Calculated properties

Hf3Zr5N8 [R-3m] by r2SCAN+SOC => density of states within about 0.4 eV of the Fermi energy 0.313 states/eV per atom
MgCdZn2O4 [I-4], Cu substituting for Cd, 1 in 5 by HLE16 => total spin moment per cell 0.999 μB, largest on-site spin moment 0.469 μB
aluminium thiophosphate [#12], 2D slab, 3L by rVV10 => calculated bandgap energy 1.8 eV
FeRh4Ni [Pm] by PBEsol => net magnetization 0.7 μB per atom
Au₂GaZr [#225] by PBEsol => mean atomic volume 18 Å³/atom
dipotassium ditelluride(112̄0) surface [#194], film thickness 11.1 Å by HSE06 => calculated bandgap energy 1.6 eV
Sr4MnSnO8 [P4/mmm], P substituting for O (next to 1 Sn), 1 in 16 by r2SCAN (remark: not the ground state) => total spin moment per cell 5 μB, largest on-site spin moment 2.710 μB
Ca₄Sr₃Zn [#123], neutral Ca-on-Sr antisite defect (site 2 of 2), 32 atoms per supercell, pure elements as reference by LDA (remark: doubtful: it includes the strain energy of another functional's geometry) => energy of formation 0.2 eV
HfPt₂S₁₀Sn₂ [#156], neutral S-on-Pt antisite defect (site 2 of 2), 45 atoms per supercell, pure elements as reference by r2SCAN (remark: doubtful: it includes the strain energy of another functional's geometry) => energy of formation 3.1 eV
MgCd2Hg2S5 [I-4m2] by HSE06 => calculated Eg^dir 1.698 eV
In5GaP3As3 [Pm], Al substituting for In (site 2 of 5), 1 in 10 by BLYP (remark: doubtful: it includes the strain energy of another functional's geometry) => ΔE_sub -1.0 eV
Ti5Sb [Cmmm] by PBEsol => density of states within about 0.2 eV of the Fermi energy 1.166 states/eV per atom
CaLaSe₂ [#141], neutral La-on-Ca antisite defect, 32 atoms per supercell, pure elements as reference by LDA (remark: doubtful: it includes the strain energy of another functional's geometry) => energy of formation -0.1 eV
N₅Ta₄V [#187] by HSE06 => density of states within about 0.4 eV of the Fermi energy 0.040 states/eV per atom
Ti2RhC [R-3m] by PBEsol => density of states within about 0.2 eV of the Fermi energy 0.640 states/eV per atom, average Fermi velocity 3.257 10⁵ m/s, G_VRH 96.63 GPa, VRH-averaged elastic modulus E 251.5 GPa, C11 381.2 GPa, C12 97.66 GPa
CoIr₂Ru₃ [#164] by SevenNet-l3i5 (machine-learned potential) => ΔEf 0.1 eV atom⁻¹
AuCa₃Pd₂ [#65], neutral C at an interstitial site, 24 atoms per supercell, pure elements as reference by HSE06 (remark: doubtful: it includes the strain energy of another functional's geometry) => energy of formation 2.4 eV
FeB [Cmcm], Co substituting for Fe, 1 in 12 by r2SCAN => lattice parameter a 2.903 Å, cell parameter along the b axis 7.575 Å, unit-cell edge length c 2.925 Å, doped-site bond distance d_avg, averaged over the 7 nearest neighbours 2.133 Å, atomic volume change ΔΩ/Ω0 -0.224 %
Al₃HfNi₄ [#166], Si at the Al position (8-fold site), 1 in every 12 substituted by r2SCAN => lattice parameter a 4.122 Å, unit-cell edge length c 20.86 Å, doped-site bond distance d_avg, averaged over the 8 nearest neighbours 2.408 Å, atomic volume change ΔΩ/Ω0 -0.301 %
Cu₂Ti [#191] by r2SCAN => lattice parameter a 4.218 Å, unit-cell edge length c 2.528 Å, mass per unit volume 7.458 g/cm³, mean nearest-neighbour distance 2.466 Å, shortest interatomic distance 2.435 Å
CdPb₄SSe₂Te₂ [#8] by PBEsol => mean atomic volume 28 Å³/atom
La₂NiPtZn₄ [#38] by LDA (remark: doubtful: it includes the strain energy of another functional's geometry) => ΔEf -0.5 eV atom⁻¹
Ba₃GeO₅ [#215], Ca at the Ba position, 1 in every 12 substituted by r2SCAN+D3(BJ) => ΔE_sub -0.2 eV
Ca₆GeO₈ [#225], neutral Li at an interstitial site, 30 atoms per supercell, pure elements as reference by r2SCAN+D3(BJ)-ATM => energy of formation -0.2 eV